Within DFT-r2SCAN, VNi<sub>2</sub>Bi (space group P6<sub>3</sub>/mmc, #194) is found to have a highest magnetic moment on any atom of 2.14 μ_B, a magnetization of 0.00 T, an absolute DOS spin polarization at E<sub>F</sub> of 0.00 % and an E(lowest non-FM order) − E(FM) of -122 meV per magnetic atom.